According to r²SCAN, LiHg<sub>4</sub> (Im-3m, cubic) has an average volume per atom of 24.9 A^3/atom.
According to r2SCAN+rVV10, ThRhIn<sub>5</sub> (P4/mmm, tetragonal) has an average volume per atom of 23.5 A^3/atom.
According to r2SCAN+rVV10, YGaBr (P-3m1, trigonal) has an average volume per atom of 25.7 A^3/atom.
According to r2SCAN+rVV10, K<sub>2</sub>CaHg (Pbcm, orthorhombic) has a middle principal plasma frequency normalised by the highest of 0.98.
According to r²SCAN, K<sub>3</sub>YF<sub>6</sub> (potassium hexafluoroyttrate) (Fm-3m, cubic) has an average volume per atom of 19.9 A^3/atom.
At the an independent-particle absorption spectrum (r2SCAN, shifted to HSE06's gap) level, AgBa<sub>2</sub>PF<sub>2</sub> (P6<sub>3</sub>/mmc, hexagonal) shows an optical absorption edge taken at α = 1 μm⁻¹ of 1.90 eV, an independent-particle electronic dielectric constant of 5.81, a polarization-dependent absorption edge shift of 1.37 eV and a theoretical energy of the absorption threshold above the fundamental gap of 0.27 eV.
According to r²SCAN, PtGaGe (F-43m, cubic) has a theoretical band gap of 0.00 eV.
At the HSE06 level, CaPbBr<sub>4</sub> (P2<sub>1</sub>/c, monoclinic) shows a theoretical smallest direct band-gap energy E<sub>g</sub>,dir of 3.79 eV.